Calculated properties

At the TASK level, V_O + H near the interface of a-La2O3 on a-SiO2 (within non-crystalline La2O3, 2.4 Å from interface no. 1) (remark: one site in one model; the passivant doesn't stay bonded at the defect; an unsure charge correction; its depth differs with its charge; the same calculation in HSE06 missed its lab check) shows a transition level above valence band of amorphous La2O3 (+3/+1) of 2.11 eV.